When magnesium at the Σ5 (210)[001] symmetric tilt grain boundary in fcc aluminum (one solute atom per 0.89 nm²) is calculated with DFT (r2SCAN) (remark: not checked against measurements), the surface segregation energy from a substitutional site in bulk Al, solute left at its as-cleaved site (negative if bound) is -0.40 eV.
We ran DFT (r2SCAN) on Zr segregant at the Ti-terminated Al(111)/TiN(111) coincidence interface (one solute atom per 0.90 nm², matched at 13:12 surface cells, rotated by 16.1°, TiN strained by -1.7% and -1.7%) (remark: not checked against measurements; an idealized interface, with no sites tried inside the TiN; may depend on the cell's size; the fracture surfaces are metastable; the conductor would break within itself first) and found that its fracture-surface segregation energy of a solute from a substitutional site in bulk Al to the TiN fracture surface, negative if bound is 1.67 eV.